First-principles data

According to DFT (r2SCAN), calcium yttrium copper selenide (CaYCuSe₃) (Cmcm) has a CBM effective mass of 0.76 m0. At the rMS-RPBEl level, Ga₃PSb₂ (I-4m2) (pressurized to 0.5 GPa) shows a cell volume per atom of 26 Å3/atom.